Computed values

formula, space group, system, functional, remark, result
Ti3C2, #164, constrained to the Zr3C2 lattice, HSE06, "doubtful: a control may not isolate what it is meant to, or may not be quite as described", density of states N(E) averaged over approximately E_F ± 0.2 eV 0.421 states/eV per atom
NbGaO4, #119, -, LAK, -, E_form -2.52 eV/atom
NiPdSi, #129, constrained to the PdNiGe lattice, PBEsol, -, ρ_0 × λ (∥ c) 32.14 10⁻¹⁶ Ω m²
Zr2Ta2CoIrSi4, C222, -, LDA, doubtful: it includes the strain energy of another functional's geometry, E_form -0.52 eV/atom
MgAuIn, F-43m, -, PBEsol, -, second-order elastic constant C44 22.65 GPa; intraband plasma frequency ω_p (isotropic average) 7.509 eV; ρ_0λ averaged over transport directions 9.960 10⁻¹⁶ Ω m²; isotropic Poisson ratio (VRH) 0.364; longitudinal wave velocity of the polycrystalline aggregate 3.479 km/s; polycrystalline transverse sound velocity 1.609 km/s
HfSiO4, #141, -, HLE17, -, calculated direct band gap 5.832 eV
AuPSeS, #1, -, PET-OMAD-S+D3(BJ) (machine-learned potential), -, volume 20.7 Å3/atom
TiLa2FeO6, #14, -, HSE06, -, E_form -3.15 eV/atom
TaAlBa2O6, #225, -, r²SCAN, -, E_form -3.30 eV/atom
HgK2Cl4, #12, -, PBEsol, -, ε_∞ (isotropic average) 3.146; mean long-wavelength refractive index 1.774
MgAu5Al, P4/mmm, -, r²SCAN, -, volume 17.8 Å3/atom
Ru2TiP2, #139, constrained to the ScRu2P2 lattice, PBEsol, -, ρ_0 × λ (∥ c) 9.654 10⁻¹⁶ Ω m²
Ru2Ni, I4/mmm, -, MACE-MPA-0 (machine-learned potential), -, second-order elastic constant C44 147.3 GPa; isotropic Poisson ratio (VRH) 0.278; longitudinal wave velocity of the polycrystalline aggregate 6.218 km/s; polycrystalline transverse sound velocity 3.449 km/s; θ_D from the mean sound velocity 484.9 K
PbMo3, #223, -, HSE06, -, softest optical mode frequency at q = 0 (negative if unstable) 74.47 cm^-1
GaZn2Y3, #123, -, GAM, without LO-TO splitting, highest phonon wavenumber at q = 0 (without LO–TO splitting) 178 cm^-1
Ta2BaAs2O11, #166, -, PBEsol, without LO-TO splitting, highest phonon wavenumber at q = 0 (without LO–TO splitting) 1045 cm^-1